First-principles data

Compound; Functional; Remark; Result
trigonal Pr2O2S (01-11) deposited on cubic NaCl (100); r2SCAN+rVV10; -; "interface separation energy 0.688 J/m²; minimum interfacial distance 2.31 angstrom; interfacial dipole shift 0.275 eV"
Fm-3m Cu(111) on C2/c SrGeO3(10-1); r2SCAN+rVV10; this method failed a lab check: work of separation; interface separation energy 0.717 J/m²